First-principles data

DFT (LDA) predicts that the orthorhombic CaBiO2I(110) surface [#63] (5.2 Å thick film) has a calculated E_g (direct) of 3.262 eV.

SevenNet-0 (machine-learned potential) predicts that monoclinic Pb4CdSe2STe2 [#8] has a S-wave velocity of the polycrystalline material of 1.213 km/s and a Debye characteristic temperature from elastic data of 131.2 K.

DFT-HSE06 predicts that the hexagonal CaMgCu(10-10) surface [#189] (19.5 Å thick film) has a work function of 2.79 eV.

r2SCAN+D3(BJ)+SOC predicts that substitutional Ba on the Rb site in tetragonal Cs3RbBr4 [#139] (on 1 of 5 sublattice sites) (remark: doubtful) has an energy of substitution of 0.87 eV.

LC-ωPBE predicts that a neutral Sn-on-Ge antisite (next to 3 Ge and 1 Sn) in monoclinic SnSiGe2 [#6] (32-atom supercell) has a calculated maximum gap around the Fermi energy of 4.106 eV and a calculated highest occupied to lowest unoccupied eigenvalue gap of 4.106 eV.

DFT-HSE06 gives substitutional C on the N site (next to 2 Ga and 2 In) in monoclinic In2Ga2AlN5 [#8] (on 1 of 25 sublattice sites) an energy of substitution of 3.39 eV.

DFT-r2SCAN predicts that the rhombohedral FrCrSe2(11-20) surface [#160] (7.7 Å thick film) has a surface energy γ of 0.27 J/m².

DFT-HSE06 predicts that the rhombohedral CoCuAl3(11-20) surface [#160] (6.8 Å thick film) (remark: doubtful) has a work function of 4.22 eV.